BaSrPbZrO6 [F-43m] | DFT-PBEsol (remark: doubtful) | orientationally averaged effective hole mass (harmonic average) 1.226 m0
monoclinic HfSn<sub>3</sub>O<sub>8</sub> [P2/m, no. 10] | DFT-PBEsol | orientationally averaged effective hole mass (harmonic average) 1.514 m0
tetragonal LaOBiS<sub>2</sub> [P4/nmm, no. 129] | PBE+rVV10L (remark: doubtful) | orientationally averaged effective hole mass (harmonic average) 1.572 m0
cubic Na<sub>3</sub>CuI<sub>4</sub> [P-43m, no. 215] | DFT-r2SCAN (remark: doubtful) | orientationally averaged effective hole mass (harmonic average) 2.550 m0
trigonal Cs<sub>4</sub>Au<sub>6</sub>S<sub>5</sub> [P31m, no. 157] | PBEsol+D3(BJ) (remark: doubtful: it relaxed to a cell whose proportions differ from the given one's by over 8%) | orientationally averaged effective hole mass (harmonic average) 1.406 m0
cubic BaTiO<sub>3</sub> [Pm-3m, no. 221] | revPBE (remark: doubtful) | orientationally averaged effective hole mass (harmonic average) 1.238 m0
orthorhombic In<sub>2</sub>Al<sub>2</sub>P<sub>3</sub>Sb [Cmm2, no. 35] | DFT-PBEsol | orientationally averaged effective hole mass (harmonic average) 0.165 m0
rock-salt LiCl [Fm-3m, no. 225], +2.4% biaxial strain in the (110) plane, other dimensions held | rSCAN | orientationally averaged effective hole mass (harmonic average) 1.192 m0 | strain energy per atom 3.643 meV/atom | average in-plane normal stress (+ tensile, − compressive) 1.876 GPa
orthorhombic SnGeSi<sub>2</sub>O<sub>8</sub> [Pmmm, no. 47], +3% biaxial strain in the (001) plane | PW91 | orientationally averaged effective hole mass (harmonic average) 1.528 m0
orthorhombic Al<sub>4</sub>As<sub>3</sub>Sb [Amm2, no. 38] | DFT-PBEsol | orientationally averaged effective hole mass (harmonic average) 0.217 m0 | Hill-averaged shear modulus G<sub>H</sub> 35.98 GPa | E<sub>VRH</sub> 91.36 GPa | Poisson's ratio ν<sub>H</sub> in the Hill approximation 0.270 | empirical Vickers hardness estimate 5.432 GPa
WSSe, sheet, +2% biaxial strain in its plane | DFT-PBEsol | orientationally averaged effective hole mass (harmonic average) 2.527 m0 | strain energy per atom 11.55 meV/atom | average in-plane stress (tensile positive) 3.122 N/m
cubic Pb<sub>2</sub>ZrTiO<sub>6</sub> [Fm-3m, no. 225] | DFT-r2SCAN | orientationally averaged effective hole mass (harmonic average) 0.477 m0
monoclinic Y<sub>5</sub>Al<sub>3</sub>N<sub>8</sub> [C2/m, no. 12] | DFT-PBEsol (remark: doubtful: this method may have relaxed the cell to another structure than the given one) | orientationally averaged effective hole mass (harmonic average) 0.426 m0
palmierite-type Sr<sub>3</sub>V<sub>2</sub>O<sub>8</sub>, -1.2% uniaxial strain along [0001] | DFT-PBEsol (remark: doubtful) | orientationally averaged effective hole mass (harmonic average) 2.114 m0
monoclinic Ge<sub>8</sub>SSe<sub>7</sub> [Pm, no. 6], +3% biaxial strain in the (001) plane, other dimensions held | DFT-PBE | orientationally averaged effective hole mass (harmonic average) 0.498 m0
SnSiO4 [P21], +1.5% uniaxial strain along [001], other dimensions held | DFT-PBEsol (remark: doubtful) | orientationally averaged effective hole mass (harmonic average) 5.138 m0